DFT results

Crystal	System	Functional	Remark	E_act vs. separately adsorbed reactants [eV]
the reaction AlI2* + NiCl2* → AlClI2* + NiCl* on Al-terminated NiAl(100)	-	r2SCAN+rVV10//rev-vdW-DF2	the same calculation in rev-vdW-DF2 missed its lab check; an adsorbate has partly split	0.34
the reaction Rh(acac)3* + O* → Rh(CH3C(O)CHC(CH2)O)(acac)2* + OH* on Rh(211) precovered with 5.6 O per nm²	1.78 nm² cell, acac: acetylacetonate	r2SCAN+rVV10//rev-vdW-DF2	the same calculation in rev-vdW-DF2 missed its lab check on clean surfaces' barriers; the layer rearranges into a higher form than its reference, and a lower one may exist; the slab's lower magnetic state isn't used	1.04
reaction MoCp2Cl2* + Si* → MoCp2Cl* + SiCl* on Mo(110) precovered with 11.4 Si per nm²	lateral cell area: 1.75 nm²	rev-vdW-DF2	this method missed its lab check on clean surfaces' barriers; the surface itself rearranges	0.77
the reaction Ni(CH2CHCH2)(Cp)* + H* → Ni(Cp)* + CH3CHCH2* on Ni/Si-terminated NiSi(111) precovered with 2.6 H per nm²	1.16 nm² cell	RPBE//rev-vdW-DF2	the layer rearranges into a higher form than its reference, and a lower one may exist; the path may rise further; only an estimate, as no saddle converged	0.61